Simulation summary

compound, symmetry, system, functional, result
ordered In0.5Ga0.5Te, No. 122, -, r2SCAN+rVV10, net magnetization 0.00 μ_B/atom
TlTiS2, No. 194, start: r²SCAN, G₀W₀@r2SCAN, excited-electron lifetime at 2 eV from one-shot GW 2.0 fs; mean free path for inelastic scattering of 2 eV electrons at the G0W0 level 0.8 nm; τh at 2 eV (G₀W₀) 9.0 fs; G0W0 hole inelastic mean free path at 2 eV 3.7 nm; mean free path for inelastic scattering of 5 eV electrons at the G0W0 level 0.8 nm